Calculated properties

Calculations on a free-standing (111) film of 5 cation layers cut from polar orthorhombic (Pca21) HfO2 (polar axis c, with 2 × (O replaced by NH) on each face per 45 Å² cell) with r²SCAN on r²SCAN+rVV10 geometries (remark: not checked against measurements; sensitive to the arrangement of H) yield an E_vac(P+ face) − E_vac(P− face) of -1.49 eV.